First-principles data

compound; symmetry; case; functional; work function [eV]
alpha-HfSb₂ (101); -; -; r²SCAN; 4.8
MoTaC₂ (101̄4); R3̄m; -; r2SCAN+rVV10; 4.1
NiCsAs (101); Pnma; -; r²SCAN; 1.8
Au₂Ca (110); I4/mmm; -; r2SCAN+rVV10; 3.3
TlLa₂ (001); I4/mmm; -; PBE; 2.7
Au₄Sc₄Sr (001); P4/nmm; -; r²SCAN; 2.1
AuRaAs (112̄0); P6̄m2; -; r2SCAN+rVV10; 3.1
InPt₄La (100); F4̄3m; -; PBE; 3.3
SrLi₂Ge (010); Pmmn; -; PBE; 2.7
Sn₃Nb (100); Cmce; -; r2SCAN+rVV10; 4.2
AlZrOs₂ (111); Fm3̄m; -; r²SCAN; 3.4
Hf2Ni; I4/mcm; (211) surface, no spin; r2SCAN+rVV10; 4.2
IrPrGe (001); P4/nmm; -; r²SCAN; 2.4
CaCo2Si2; I4/mmm; (103) surface, no spin; r²SCAN; 3.9
D1a Ni₄Mo (110); -; no spin; r2SCAN+rVV10; 4.6
BePt (310); Pm3̄m; -; r²SCAN; 4.7